ωB97M-V//ωB97X-D3(BJ) run on gaseous ZrCl2(OEt), name: dichloro(ethoxo)zirconium finished: Zr 4d character of the orbital vacated on vertical ionization = 68 %, Zr 5s character of the orbital vacated on vertical ionization = 27 %, weight of the vertical-ionisation hole orbital outside the span of the occupied free-atom shells = 4 %, RMS radius of the orbital vacated by vertical ionization = 1.6 angstrom
ωB97M-V//ωB97X-D3(BJ) run on gaseous ZrCl2(NEt2), name: dichloro(diethylamido)zirconium finished: Zr 4d character of the orbital vacated on vertical ionization = 70 %, Zr 5s character of the orbital vacated on vertical ionization = 25 %, weight of the vertical-ionisation hole orbital outside the span of the occupied free-atom shells = 5 %, RMS radius of the orbital vacated by vertical ionization = 1.6 angstrom
ωB97M-V//ωB97X-D3(BJ) run on gaseous ZrClBr, name: bromochlorozirconium (remark: not a one-electron transition, so may not be a spectrum's first strong band) finished: Zr 4d character of the orbital vacated on vertical ionization = 86 %, Zr 5s character of the orbital vacated on vertical ionization = 6 %, weight of the vertical-ionisation hole orbital outside the span of the occupied free-atom shells = 6 %, RMS radius of the orbital vacated by vertical ionization = 1.4 angstrom
ωB97M-V//ωB97X-D3(BJ) run on gaseous ZrCl(OH), name: chloro(hydroxo)zirconium (remark: a ground state's spin is unsure; not a one-electron transition, so may not be a spectrum's first strong band) finished: Zr 4d character of the orbital vacated on vertical ionization = 90 %, weight of the vertical-ionisation hole orbital outside the span of the occupied free-atom shells = 7 %, RMS radius of the orbital vacated by vertical ionization = 1.4 angstrom